{"formula": "In2Mg2Se3Te2", "sg": "P-3m1", "xc": "rev-vdW-DF2", "ΔEf [eV per atom]": -0.74}
{"formula": "Pb2SnSiAs4", "sg": "I-4", "xc": "GGA-PBEsol", "ΔEf [eV per atom]": 0.09}
{"formula": "F6RbRe", "sg": "R-3m", "xc": "GGA-PBEsol", "ΔEf [eV per atom]": -2.39}
{"formula": "MgRhRuZr", "sg": "P-43m", "xc": "r²SCAN+rVV10", "remark": "doubtful: it includes the strain energy of another functional's geometry", "ΔEf [eV per atom]": -0.59}
{"formula": "Sr2HfTiO6", "sg": "P4mm", "xc": "GGA-PBEsol", "ΔEf [eV per atom]": -3.36}
{"formula": "P2W", "sg": "I4/mcm", "xc": "r²SCAN", "ΔEf [eV per atom]": -0.09}
{"formula": "CoGeNiSi3", "sg": "R3m", "xc": "r²SCAN", "ΔEf [eV per atom]": -0.32}
{"formula": "CCrNbZr", "sg": "P-6m2", "xc": "PET-OMat-S (machine-learned potential)", "ΔEf [eV per atom]": -0.07}
{"formula": "GaAl3P3As", "sg": "P3m1", "xc": "r²SCAN", "ΔEf [eV per atom]": -0.65}
{"formula": "AuCoRu2", "sg": "P4/mmm", "xc": "r²SCAN-L", "remark": "doubtful", "ΔEf [eV per atom]": 0.35}
{"formula": "HfIr5Sn4", "sg": "P4/mmm", "xc": "LDA", "remark": "doubtful: it includes the strain energy of another functional's geometry", "ΔEf [eV per atom]": -0.12}
{"formula": "CuO2Sr", "sg": "Cmmm", "xc": "r²SCAN", "ΔEf [eV per atom]": -1.86}
{"formula": "AlSe4Ta", "sg": "P2/m", "xc": "RPA@r²SCAN", "remark": "doubtful: it includes the strain energy of another functional's geometry", "ΔEf [eV per atom]": -0.83}
{"formula": "Cd2O4Sn", "sg": "C2/m", "xc": "SCAN", "remark": "doubtful: it includes the strain energy of another functional's geometry", "ΔEf [eV per atom]": -1.46}
{"formula": "CoF6Y", "sg": "R-3", "xc": "WC", "remark": "doubtful: it includes the strain energy of another functional's geometry", "ΔEf [eV per atom]": -2.86}
{"formula": "AlAuHg2S4", "sg": "I-42m", "xc": "LDA", "remark": "doubtful: it includes the strain energy of another functional's geometry", "ΔEf [eV per atom]": -0.47}